Computed values

## C<sub>2</sub>H<sub>6</sub> on clean Si<sub>0.5</sub>Ge<sub>0.5</sub>(100)-p(2×2) with buckled dimers, not dissociated, surface concentration 0.82E14 cm-2
r2SCAN+rVV10 results
remark: this method missed its lab check; one random arrangement of the alloy
adsorption energy (negative if bound): -0.28 eV

## Si<sub>2</sub>H<sub>6</sub> on mono-H-terminated Si(100)-(2×1), both dimer atoms carrying one H each, not dissociated, surface concentration 0.85E14 cm-2
rev-vdW-DF2//r2SCAN+rVV10 results
remark: not checked against measurements
adsorption energy (negative if bound): -0.36 eV

## adsorbed SiCl<sub>3</sub>OH on Si-terminated tetragonal WSi<sub>2</sub>(112)
optB88-vdW//rev-vdW-DF2 results
remark: the same calculation in rev-vdW-DF2 missed its lab check
adsorption energy (negative if bound): -0.63 eV
formation energy (against H2O(g), SiH4(g), HCl(g) and H2(g)): -4.02 eV

## CoCp2 adsorbed on bare monoclinic ZrO2(-111), coverage 0.75 per nm², intact
r2SCAN+rVV10 results
remark: not checked against measurements
adsorption energy (negative if bound): -1.08 eV

## SnF<sub>4</sub> adsorption complex on clean Cu(111), not dissociated, surface concentration 1.14E14 cm-2
vdW-DF2 results
remark: the same calculation in r2SCAN+rVV10 missed its lab check; partly dissociated, with a bond stretched by over 18%
adsorption energy (negative if bound): -2.70 eV

## HCOOH adsorbate on Rh(111)
optB88-vdW//rev-vdW-DF2 results
remark: the same calculation in rev-vdW-DF2 missed its lab check; some starts fell apart, so it may be short-lived
adsorption energy (negative if bound): -0.77 eV
formation energy (against H2O(g), CH4(g) and H2(g)): 1.13 eV

## trifluoroacetylacetone (enol) adsorbed on amorphous SiO2 with 4.1 OH per nm², not dissociated, surface concentration 0.69E14 cm-2
HSE06-D3//r2SCAN+rVV10 results
remark: the same calculation in r2SCAN+rVV10 missed its lab check; one small patch, and a learned potential made the glass; the surface is metastable, as it has a lower form
adsorption energy (negative if bound): -0.99 eV

## tBuCOOH adsorbed on amorphous Si3N4 with 4.3 NH2 and 4.3 NH per nm², not dissociated, surface concentration 0.86E14 cm-2
HSE06-D3//r2SCAN+rVV10 results
remark: not checked against measurements; one small patch, and a learned potential made the glass; the surface is metastable, as it has a lower form
adsorption energy (negative if bound): -1.09 eV

## SiH<sub>4</sub> adsorbed on the Ir(111) surface with 1.9 preadsorbed acetylacetonate ligands per nm², 1.61 nm² cell, acac: acetylacetonate
optB88-vdW//rev-vdW-DF2 results
remark: the same calculation in rev-vdW-DF2 missed its lab check on clean surfaces; an adsorbed state may be short-lived; it may split as it lands
adsorption energy (negative if bound): -0.28 eV

## RuCp2 adsorbed on bare α-Al2O3(0001), not dissociated, surface concentration 0.73E14 cm-2
RPA+rSE@PBEsol//r2SCAN+rVV10 results
remark: not checked against measurements
adsorption energy (negative if bound): -1.27 eV

## F* on Mo(110) with 14.3 pre-adsorbed Si* per nm², slab cell with a surface area of 1.12 nm²
rev-vdW-DF2 results
remark: this method missed its lab check on clean surfaces
adsorption energy (negative if bound): -5.13 eV
change in adsorption energy from the clean surface (positive if weaker): 0.06 eV

## SiCl<sub>4</sub>/TiO<sub>2</sub>-terminated tetragonal SrTiO<sub>3</sub>(001) (clean), not dissociated, surface concentration 0.83E14 cm-2
ωB97M-V//r2SCAN+rVV10 results
remark: not checked against measurements; the real surface's reconstruction is left out; at best metastable, as a reacted form is lower in r2SCAN+rVV10
adsorption energy (negative if bound): -2.27 eV

## Ru(C2H5)Cp(CO)2 adsorbed on Ru(0001) precovered with 5.0 O per nm², 1.59 nm² cell
RPBE//rev-vdW-DF2 results
remark: the same calculation in rev-vdW-DF2 missed its lab check on clean surfaces
adsorption energy (negative if bound): 0.35 eV
change in adsorption energy from the clean surface (positive if weaker): 0.69 eV

## adsorbed SF<sub>6</sub> on clean RuAl(110), not dissociated, surface concentration 1.00E14 cm-2
r2SCAN+rVV10 results
remark: this method missed its lab check; at best metastable, as a reacted form is lower in r2SCAN+rVV10
adsorption energy (negative if bound): -0.28 eV

## ZrCp(NMe2)3 adsorbed on bare monoclinic HfO2(-111), coverage 0.76 per nm², intact
ωB97M-V//r2SCAN+rVV10 results
remark: not checked against measurements
adsorption energy (negative if bound): -3.52 eV

## NO adsorbed on the Al/Rh-terminated RhAl(110) surface
rev-vdW-DF2 results
remark: this method missed its lab check
adsorption energy (negative if bound): -1.73 eV
formation energy (against NH3(g), H2O(g) and H2(g)): 2.48 eV

## aniline adsorbed on TiN(111), with a full layer of O in the places of the next N, and H on one O in three, coverage 1.08 per nm², intact
r2SCAN+rVV10 results
remark: not checked against measurements; an idealized termination
adsorption energy (negative if bound): -0.91 eV

## CH<sub>3</sub>CH<sub>2</sub>CH<sub>2</sub>CH<sub>3</sub> adsorbed on Al-terminated theta-CuAl<sub>2</sub>(001)
RPBE//rev-vdW-DF2 results
remark: the same calculation in rev-vdW-DF2 missed its lab check
adsorption energy (negative if bound): 0.16 eV
formation energy (against CH4(g) and H2(g)): 2.54 eV

## Co(0001) with adsorbed cyclo-C(CH<sub>2</sub>CH<sub>3</sub>)CH<sub>2</sub>CH<sub>2</sub>CH<sub>2</sub>CH
optB88-vdW//rev-vdW-DF2 results
remark: the same calculation in rev-vdW-DF2 missed its lab check
adsorption energy (negative if bound): -1.07 eV
formation energy (against CH4(g) and H2(g)): 4.81 eV

## tBuCOOH adsorbed on hydroxylated anatase TiO2(001), with 4.7 terminal OH per nm², not dissociated, surface concentration 0.78E14 cm-2
HSE06-D3//r2SCAN+rVV10 results
remark: not checked against measurements; the real surface's reconstruction is left out
adsorption energy (negative if bound): -1.07 eV

## surface-bound SiCl<sub>2</sub>F<sub>2</sub> on PtSi (011) in the b < a < c axis setting, Si-terminated
RPBE//rev-vdW-DF2 results
remark: the same calculation in rev-vdW-DF2 missed its lab check
adsorption energy (negative if bound): 0.20 eV
formation energy (against HF(g), SiH4(g), HCl(g) and H2(g)): -3.49 eV

## H2 adsorbed on Ni/Si-terminated NiSi(111)
RPBE//rev-vdW-DF2 results
remark: the same calculation in rev-vdW-DF2 missed its lab check
adsorption energy (negative if bound): 0.02 eV

## H2S adsorbed on bare monoclinic WO3(001), coverage 0.92 per nm², intact
rev-vdW-DF2//r2SCAN+rVV10 results
remark: not checked against measurements
adsorption energy (negative if bound): -0.78 eV